With r²SCAN+rVV10, we obtain for O-deficient, N-doped monoclinic ZrO$_2$ (P21/c), 3.12% of anion sites holding N and 1.56% of O sites empty for charge neutrality (lattice-matched to the (111) plane of the polar phase at -2% biaxial strain, in its own lowest-energy orientation, Zr$_{32}$O$_{61}$N$_2$ supercell) (remark: not checked against measurements; the monoclinic phase is strongly distorted) an energy relative to the polar Pca21 film of 8.4 meV per formula unit.

With DFT-r2SCAN, we obtain for an O atom (bonded to 4 In; 3.04 Å from the defect) at an O vacancy holding one H (charge +1; as H on metal; the missing O was bonded to 4 In; nearest metals In at 2.1 Å, In at 2.2 Å, In at 2.4 Å, In at 2.8 Å and Zn at 3.7 Å) in amorphous In-Zn-O with In:Zn = 2:1 (remark: not checked against measurements; a learned potential made the glass; the structure isn't a minimum in HSE06; without the cell's charged background, about 0.2 eV higher per unit of positive charge; with the core hole its sign may differ) an initial-state O 1s binding-energy shift (relative to its element's mean in the defect-free film) of 0.47 eV and an initial-state O 1s binding-energy shift (relative to the same atom without the defect) of 0.05 eV.

Calculations on the gas-phase dissociative ionization e⁻ + Mg(EtCp)(NH2) → Mg(NH2)⁺ + EtCp + 2 e⁻ with PBE0-D3(BJ)//ωB97X-D3(BJ) (remark: not checked against measurements) yield a thermochemical threshold energy at 0 K of 10.56 eV.

With r²SCAN+rVV10//rev-vdW-DF2, we obtain for SiH$_3$CH$_3$* dissociation to SiH$_2$CH$_3$* + H* over Ti-precovered (17.6 nm⁻²), Si-terminated C54-TiSi$_2$(111) (periodic surface cell of 1.36 square nanometres) (remark: the same calculation in rev-vdW-DF2 missed its lab check on clean surfaces' barriers; may include the slab's own magnetism; the program warned about an electronic state; an adsorbed state may be short-lived) a reverse activation barrier from the separately adsorbed products of 0.83 eV.

With DFT-HSE06, we obtain for N on the O site paired with a vacant Y site in cubic Y$_2$O$_3$ (charge +1, spin 1/2, on the Y site with 6 O at a mean 2.28 Å, about C1 symmetry, nucleus: O with 4 Y at 2.27 to 2.33 Å, 3.84 Å from the atom with the most spin, mean of 2 alike) an isotropic ¹⁷O hyperfine coupling a of -1.73 MHz, an axial ¹⁷O hyperfine coupling b (A∥ = a + 2b) of -1.06 MHz, a quadrupole coupling eQVzz/h of ¹⁷O of -0.81 MHz, a field-gradient asymmetry η of 0.78, a net spin on the atom (in its Voronoi cell) of 0.006 electrons and a net p spin on the atom (in its PAW sphere) of 0.004 electrons.

Calculations on the fragmentation of surface-bound Rh(acac)(CO) into Rh(CO) and acac adsorbates on rhodium (100) (acac: acetylacetonate) with rev-vdW-DF2 (remark: this method puts whole depositions too far uphill) yield a reaction energy (each species adsorbed separately) of 0.37 eV.

Calculations on amorphous W$_{39}$Si$_{23}$N$_{38}$ with one W atom replaced by In (site-averaged) with RPBE on r²SCAN geometries (remark: not checked against measurements; a learned potential made the glass; some hops differ from the host atom's; only 1 site gave a value; sites were chosen for an easy hop of the host's atom) yield an activation energy of the vacancy hop relative to W's own (barrier difference less binding) of -0.72 eV.

With DFT-HSE06, we obtain for a vacant Be site in wurtzite BeO (space group P6$_3$mc, #186) (total magnetic moment 3 μB for q = +1 and 2 μB for q = 0) (remark: such values missed their lab check) a relaxation energy (charge +1, from the geometry of charge 0) of 0.95 eV, a Huang Rhys factor (charge +1, from the geometry of charge 0) of 11, an effective phonon energy (charge +1, along the +1/0 configuration coordinate) of 73 meV, a relaxation energy (charge 0, from the geometry of charge +1) of 0.98 eV, a Huang Rhys factor (charge 0, from the geometry of charge +1) of 9.4 and an effective phonon energy (charge 0, along the +1/0 configuration coordinate) of 92 meV.

Calculations on strontium-doped Hf$_{0.5}$Zr$_{0.5}$O$_2$ in the polar Pca2_1 phase, Sr on 3.12% of cation sites with compensating V_O on 1.56% of O sites (film orientation (111), biaxial strain +3%, one Zr$_{16}$Hf$_{15}$SrO$_{63}$ SQS, switching path: uniform, via Pbcm, oxygen through the cation planes) with DFT (LDA) (remark: not checked against measurements) yield a switching barrier of 161.5 meV per formula unit, an energy of the reversed state relative to the start, with the dopants left in place of -0.7 meV per formula unit and a spontaneous polarization (half the charge switched along c) of 72.0 μC/cm².

Calculations on solid Zn(C18H24N3)2 (C18H24N3 has SMILES CC(C)(C)c1cccc([N-]c2cccc(C(C)(C)C)n2)n1) (molecular P21 phase with a 4-formula-unit primitive cell) with rev-vdW-DF2 (remark: this method missed its lab check on differences between like compounds; this functional's sublimation energies depend on the pseudopotentials) yield a static sublimation energy (no vibrations) of 193.6 kJ/mol, a sublimation enthalpy at 298 K (estimated as the static energy minus 2RT) of 188.6 kJ/mol, an energy to separate the crystal into unrelaxed molecules of 212.1 kJ/mol and an energy change of a free molecule on relaxing from its shape in the crystal of -18.6 kJ/mol.

Calculations on W$_5$Si$_3$ (space group I4/mcm, #140) (W$_5$Si$_3$ structure, under uniaxial tensile stress along [100]) with DFT-r2SCAN yield a Young's modulus (at small strain) of 397 GPa.

Calculations on B on the Si site paired with P on the Si site in zircon-type HfSiO$_4$ (charge +1, spin 1/2, about Cs symmetry, nucleus: Hf with 8 O at 2.06 to 2.32 Å, 2.32 Å from the atom with the most spin) with DFT-HSE06 yield a net spin on the atom (in its Voronoi cell) of -0.006 electrons, a net p spin on the atom (in its PAW sphere) of -0.001 electrons and a net d spin on the atom (in its PAW sphere) of -0.006 electrons.

With r²SCAN+rVV10 on r²SCAN geometries, we obtain for the recoil ejection of OSiF2(OH) from the surface of α-cristobalite SiO$_2$(101), 4.9 nm⁻² F, + 3.7 nm⁻² HF (recoil group: whole OSiF$_2$(OH), direction: outward normal, surface attachment: 1 O-Si bond, depth of group's O below highest atom: 2.60 Å, cell: 1.63 nm², temperature: 0 K) (remark: not checked against measurements) a frozen-atom removal energy (to take neutral OSiF2(OH) far away with every atom frozen) of 7.21 eV.

With PBEsol ΔSCF on r²SCAN geometries, we obtain for a Ga-on-As antisite paired with Si on the As site in GaAs (charge -1, atom: As with 4 Ga at 2.42 to 2.46 Å, 4.0 Å from the defect) (remark: such values missed their lab check; one k-point can split like atoms by about 0.3 eV) a core-level As 3d binding-energy shift (relative to the perfect crystal) of -0.38 eV.

Calculations on initially clean diamond(100)-(2×1) with symmetric dimers after adsorption of 11.9 Cl atoms per nm² (in-plane supercell area: 1.01 nm2) with rev-vdW-DF2//r²SCAN+rVV10 (remark: r2SCAN+rVV10 missed its lab check on level shifts; r2SCAN+rVV10's magnetism here may be an artefact) yield a shift of the vacuum level from the unmodified surface (against the potential deep in the slab) of -0.19 eV.

With DFT-r2SCAN, we obtain for Br migration by the interstitial mechanism in TiAl (space group P4/mmm) (at the highest saddle for diffusion in three dimensions, Br next to 3 Al and 3 Ti, host Al/Ti displaced off the lattice sites) (remark: run without spin, though r2SCAN would give the crystal moments; rough, from a coarse k-mesh) a relaxation volume of 30.2 Å³.